DFT results

formula  space group  case  method  result
alpha-FeMoO4  -  aluminum-for-iron substitution (Al_Fe) (site 1 of 2), 1-in-4 replacement  PBEsol  electronic DOS in a window of about ±0.4 eV centered on the Fermi energy 0.324 states/eV per atom; spin polarization P close to the Fermi level -97.32 %; total spin moment per cell 11 μ_B; largest atomic spin magnetic moment 3.287 μ_B
Ti$_{8}$PdSi$_{2}$Sb$_{4}$  C2  Pd$_\text{Sb}^{0}$ center, 30-atom cell  HSE12s  electronic DOS in a window of about ±0.4 eV centered on the Fermi energy 0.683 states/eV per atom
MnFe$_{3}$Co  I4mm  V$_\text{Fe}^{0}$ center (next to 4 Co and 4 Fe), 25-atom cell  LDA  electronic DOS in a window of about ±0.4 eV centered on the Fermi energy 1.266 states/eV per atom; spin polarization P close to the Fermi level 8.84 %; total spin moment per cell 42.5 μ_B; largest atomic spin magnetic moment 2.392 μ_B
W4PtCuAl10  I4/mmm  Fe substituting for Al (next to 8 Al and 4 W), 10% Fe  PBEsol  electronic DOS in a window of about ±0.4 eV centered on the Fermi energy 0.581 states/eV per atom; spin polarization P close to the Fermi level -5.02 %; total spin moment per cell 3.382 μ_B; largest atomic spin magnetic moment 2.641 μ_B
Nb6WPt  I4/mmm  neutral Nb-on-Pt antisite, 32-atom cell  PBEsol  electronic DOS in a window of about ±0.4 eV centered on the Fermi energy 0.812 states/eV per atom
V$_{6}$MoAl  Pm-3  Mo$_\text{V}^{0}$ center, 32-atom cell  HSE06  electronic DOS in a window of about ±0.4 eV centered on the Fermi energy 0.679 states/eV per atom
BaMgGa  P4/nmm  In substituting for Mg, 1 in 8  vdW-DF  electronic DOS in a window of about ±0.4 eV centered on the Fermi energy 0.649 states/eV per atom
ScAlInTe4  Imma  -  r2SCAN  electronic DOS in a window of about ±0.4 eV centered on the Fermi energy 0.353 states/eV per atom; energy relative to the composition-weighted average of ScIn$_{2}$Te$_{4}$ and ScAl$_{2}$Te$_{4}$ in their Imma forms -5.011 meV per atom
Zr$_{3}$S$_{3}$Se$_{2}$Te  P3m1  Sc$_\text{Zr}$ center (next to 6 S), 1 in 12  rVV10  electronic DOS in a window of about ±0.4 eV centered on the Fermi energy 0.220 states/eV per atom
Ta$_{2}$Si  I4/mcm  Au$_\text{Si}$ center, 1 in 8  PBEsol  electronic DOS in a window of about ±0.4 eV centered on the Fermi energy 0.597 states/eV per atom
Ir$_{2}$RhAl$_{3}$  P4/mmm  Al$_\text{Ir}^{0}$ center, 24-atom cell  rev-vdW-DF2  electronic DOS in a window of about ±0.4 eV centered on the Fermi energy 0.353 states/eV per atom
HfZrSe$_{2}$Te$_{2}$  P-3m1  -  rVV10  electronic DOS in a window of about ±0.4 eV centered on the Fermi energy 0.239 states/eV per atom
Ti$_{3}$Ru$_{2}$Cu  P4/mmm  Mn$_\text{Cu}$ center, 1 in 4  HSE06  electronic DOS in a window of about ±0.4 eV centered on the Fermi energy 0.440 states/eV per atom
HfPdIn  P31m  Pb substituting for In, 1 in 9  r²SCAN+SOC  electronic DOS in a window of about ±0.4 eV centered on the Fermi energy 0.451 states/eV per atom
PtPdNi$_{2}$Si$_{2}$  P4mm  Pd$_\text{Si}^{0}$ center (next to 4 Ni, 4 Pd and 1 Pt), 24-atom cell  HSE06  electronic DOS in a window of about ±0.4 eV centered on the Fermi energy 0.352 states/eV per atom
Ag8Cu  P-3m1  -  PBEsol  electronic DOS in a window of about ±0.4 eV centered on the Fermi energy 0.262 states/eV per atom
Pu$_{2}$Zn$_{3}$Ga  R-3m  -  r2SCAN  electronic DOS in a window of about ±0.4 eV centered on the Fermi energy 1.154 states/eV per atom; spin polarization P close to the Fermi level 62.22 %; largest atomic spin magnetic moment 5.172 μ_B; energy relative to the composition-weighted average of PuZn$_{2}$ and PuGa$_{2}$ in their Fd-3m forms -22.12 meV per atom
CrNi$_{3}$Te$_{4}$  P-43m  -  r2SCAN  electronic DOS in a window of about ±0.4 eV centered on the Fermi energy 0.666 states/eV per atom; spin polarization P close to the Fermi level -6.88 %; largest atomic spin magnetic moment 2.427 μ_B
Cu2Te  C2/m  S substituting for Te, 1 in 8  LDA  electronic DOS in a window of about ±0.4 eV centered on the Fermi energy 0.232 states/eV per atom
Ba$_{2}$TiRuO$_{6}$  I4/mmm  La$_\text{Ba}$ center, 1 in 6  HSE06  electronic DOS in a window of about ±0.4 eV centered on the Fermi energy 0.009 states/eV per atom; total spin moment per cell 5 μ_B; largest atomic spin magnetic moment 1.217 μ_B
Sb8Te3  R-3m  -  MS2  electronic DOS in a window of about ±0.4 eV centered on the Fermi energy 0.193 states/eV per atom
Pt3Ag5  R-3m  neutral Pt vacancy, 32-atom cell  r2SCAN  electronic DOS in a window of about ±0.4 eV centered on the Fermi energy 0.401 states/eV per atom
Cu6InO8  Fm-3m  -  HSE06  electronic DOS in a window of about ±0.4 eV centered on the Fermi energy 0.334 states/eV per atom; G$_{Hill}$ 41.23 GPa; VRH Young's modulus 113.1 GPa; elastic modulus C$_{11}$ 204.9 GPa; elastic modulus C$_{12}$ 118.8 GPa; elastic modulus C$_{44}$ 40.04 GPa
perovskite CaMoO$_{3}$  -  -  r²SCAN+SOC  electronic DOS in a window of about ±0.4 eV centered on the Fermi energy 0.500 states/eV per atom
Cu2PdCo4Pt  P4/mmm  -  PBEsol  electronic DOS in a window of about ±0.4 eV centered on the Fermi energy 1.209 states/eV per atom; spin polarization P close to the Fermi level -69.60 %; largest atomic spin magnetic moment 1.738 μ_B
Sr2Cu4GeP3  P-4m2  As substituting for P (4-fold site), 1 in 12  MS-B86bl  electronic DOS in a window of about ±0.4 eV centered on the Fermi energy 0.296 states/eV per atom
YTa7Se4  Imm2  far pair  r2SCAN  electronic DOS in a window of about ±0.4 eV centered on the Fermi energy 0.438 states/eV per atom
CaZn$_{2}$Si$_{2}$  I4/mmm  -  PBEsol  electronic DOS in a window of about ±0.4 eV centered on the Fermi energy 0.234 states/eV per atom
NbTa$_{4}$Mo$_{4}$  Imm2  -  r²SCAN+D3(BJ)  electronic DOS in a window of about ±0.4 eV centered on the Fermi energy 0.740 states/eV per atom; energy relative to the composition-weighted average of NbMo$_{8}$ and NbTa$_{8}$ in their I4/mmm forms -138.3 meV per atom
YHf$_{5}$N$_{6}$  C2/m  -  optB88-vdW  electronic DOS in a window of about ±0.4 eV centered on the Fermi energy 0.305 states/eV per atom
CuZnAs  P63mc  (11-20) surface, 6.2 Å film  r2SCAN  electronic DOS in a window of about ±0.4 eV centered on the Fermi energy 0.158 states/eV per atom
TaNb$_{3}$Mo$_{4}$  P2/m  -  LDA  electronic DOS in a window of about ±0.4 eV centered on the Fermi energy 0.685 states/eV per atom